## MgY<sub>2</sub> in R32
GGA-PBEsol results
lattice constant a: 5.916 Å
lattice constant c: 16.75 Å
density: 3.966 g/cm³
mean distance to the nearest neighbour: 3.370 Å
mean distance from Y to its 12 nearest neighbours: 3.419 Å

## stannite Cu<sub>2</sub>MnSnS<sub>4</sub> in I-42m, Pd atom occupying a Cu lattice site (Pd<sub>Cu</sub>), with 12.5% palladium
GGA-PBEsol results
lattice constant a: 5.427 Å
lattice constant c: 10.68 Å
mean distance from the doped site to its 4 nearest neighbours: 2.356 Å
change in volume per atom: 0.286 %

## Ta<sub>5</sub>Nb<sub>2</sub>C<sub>7</sub> in C2/m, N atom occupying a C lattice site (N<sub>C</sub>) (site 2 of 4), with 14.3% nitrogen
GGA-PBEsol results
lattice constant a: 9.931 Å
lattice constant b: 4.427 Å
lattice constant c: 7.024 Å
mean distance from the doped site to its 6 nearest neighbours: 2.249 Å
change in volume per atom: -0.524 %

## TaTi<sub>4</sub>C<sub>5</sub> in R-3m
GGA-PBEsol results
lattice constant a: 3.066 Å
lattice constant c: 37.37 Å